Calculated properties

monoclinic HfO₂(1̄11) chlorinated to 2.3 Cl/nm² at terminal sites and 6.9 Cl/nm² at bridging sites, reaction Cl* + BuSH → SBu* + HCl (BuSH = butanethiol), 1.31 nm² supercell / r2SCAN+rVV10 (remark: includes the strain of a crowded layer) / q_Bader of the reacting Hf atom at the transition state: 2.65 e / q_Bader of the reacting Cl atom at the transition state: -0.66 e / q_Bader of the reacting S atom at the transition state: -0.36 e / q_Bader of the reacting H atom at the transition state: 0.26 e